Simulation summary

Q: What does r2SCAN with semicore states give for an In atom (bonded to 5 O at 2.08 to 2.27 Å) in a-In–Ga–Zn–O with cation ratio In:Ga:Zn = 2:1:2 (quenched sample no. 7, free of defects) (remark: such values missed their lab check, which had only other elements; a learned potential made the glass)?
A: The C_Q (e²qQ/h) of ¹¹⁵In is 130 MHz.

Task: estimate the r2SCAN+rVV10 result for the reaction Si-OH + H2S → Si-SH + H2O of one molecule with one Si-OH bond in non-crystalline SiO2 with 1 mol of OH per 6 mol of Si (simulation cell Si36O75H6) (at one 1.61 Å bond picked for a low transition state, with the attacked Si bonded to 4 O, and the leaving O to 1 H and 1 Si at an angle of 125° to the bond, with the molecule beside it, before it reacts) (remark: the glass is a bond-switching model).
Answer: net Bader charge of the silicon atom under attack 3.27 e, net Bader charge on the departing O -1.48 e, Bader charge of the molecule-derived S 0.07 e and AIM charge on the hydrogen atom being transferred -0.01 e